Simulation summary

Nd2MgNiO6 in P21/c, monoclinic / HSE06 hybrid DFT (remark: 4f levels left out) / theoretical least direct gap: 2.90 eV
AgCl in F-43m, (110) surface / r2SCAN+rVV10 (remark: perhaps lowered by a distortion) / surface energy: 0.16 J/m²
MnN(001) in P4, tetragonal / r2SCAN meta-GGA / adsorption energy of whole H2O in r2SCAN: -0.47 eV
Ag2CuPO4(101) in P1, triclinic / r2SCAN meta-GGA / surface energy: 0.51 J/m²
Sc2WAl3 in P4332, cubic / r2SCAN meta-GGA / shear modulus: 45 GPa / Young's modulus: 119 GPa
Ti6TaSnO in Pmn21, (100) surface / r2SCAN meta-GGA / surface energy: 2.00 J/m²
Ti2CuHg in P4mm / r2SCAN meta-GGA / magnetic moment: 0.03 μB per atom
G-phase Ta6Co16Si7(111) / r2SCAN meta-GGA / surface energy: 2.77 J/m²
B3AsP2 in Cc, monoclinic, hydrogen interstitial / r2SCAN, against HSE06's band edges / defect's donor level, below the conduction-band bottom: 1.06 eV / defect's deepest level, from the nearer band edge: 0.83 eV / defect's acceptor level, above the valence-band top: 1.49 eV / formation energy of interstitial H⁺ at the valence-band top: 2.25 eV
Ba2RhTaO6 in Fm-3m / r2SCAN meta-GGA / volume: 13.3 Å³ per atom
Cs3InO3 in C2/m / r2SCAN meta-GGA / density: 5.26 g/cm³ / energy above competing phases: 8 meV/atom / cohesive energy: 3.37 eV/atom
LuPaO4 in R-3m, rhombohedral / r2SCAN meta-GGA / volume: 12.7 Å³ per atom
Mo3NiPt2 in Pmma, orthorhombic / PBEsol, at 300 K with vibrations / volume at 300 K with vibrations by PBEsol: 14.34 Å³ per atom
Ca23ZrW7PoO48 in P-1, triclinic / r2SCAN meta-GGA / shear modulus: 68 GPa / Young's modulus: 175 GPa
LiNi5Sn3 in Cmcm, orthorhombic / r2SCAN meta-GGA / magnetic moment: 0.00 μB per atom
Ra2P2S6 in P21/c, monoclinic / r2SCAN meta-GGA / formation energy: -1.36 eV per atom